DFT results

Dy2CuGa2O7 (Pnnm) by r²SCAN -> B_0 142 GPa
Ti3FeMg2N6 (#10) by r²SCAN -> B_0 222 GPa
Nb12Ba4O19 (#47) by r²SCAN -> B_0 195 GPa
K3(SH)2(SeH) (P-1) by r²SCAN -> B_0 15 GPa
CaGe2 (P-3m1) by r²SCAN -> B_0 57 GPa
FeAsO4 (Cmcm) by r²SCAN+U -> B_0 97 GPa
Ba2CuO5P (#57) by r²SCAN -> B_0 67 GPa
Ca3NiP2 (Pnma) by r²SCAN -> B_0 60 GPa
NiTbGe (#109) by r²SCAN -> B_0 112 GPa
Si12C11 (C222) by r²SCAN -> B_0 213 GPa
cesium borohydride (#216) by r²SCAN+rVV10 -> B_0 14 GPa
lanthanum fluorosulfide (#129) by r²SCAN -> B_0 99 GPa
Be2ZrThSi2 (#164) by r²SCAN -> B_0 128 GPa
Heusler AlTaRu2 (#225) by r²SCAN -> B_0 261 GPa
Au2PtBa2 (#63) by GGA-PBEsol -> B_0 47 GPa
gallium arsenate (#63) by r²SCAN+rVV10 -> B_0 112 GPa